DFT results

Q: What does LDA on r2SCAN+rVV10 geometries give for the K-for-Li substitution at a (112̄0)-plane 180° domain wall in the R3c phase of LiNbO₃ (Y domain wall, defect in charge state 0 at fractional (0.25, 0.25, 0.25) of the non-polar rhombohedral parent cell, 82 Å² of wall area per defect) (remark: not checked against measurements)?
A: The binding energy to the wall (positive if they attract) is 0.136 eV and the size of its energy difference between the two domains is 0.003 eV.

Task: estimate the optB88-vdW//r2SCAN+rVV10 result for dichlorobis(cyclopentadienyl)hafnium adsorbed on a full inhibitor layer of aniline (bound by aniline + OH* → C6H6N* + H2O; 4.2 per nm²), less one molecule per cell, on amorphous HfO2 with 6.7 OH per nm² (1.19 nm² cell) (remark: not checked against measurements; one patch of a glass that a learned potential made).
Answer: molecular adsorption energy (negative if bound) -1.11 eV